Computed values

## In diffusion along the coincidence interface of Cu(111) with Ru(0001), CSL-type match of 13:12 surface cells, in-plane rotation 16.1°, Ru strain -2.7% and -2.7%
r2SCAN meta-GGA results
remark: this method missed its lab check; an idealized interface
energy of substitutional In relative to the lowest-energy In configuration there: 0.00 eV
energy of substitutional In paired with an Cu-site vacancy, relative to the lowest-energy In state there: 0.54 eV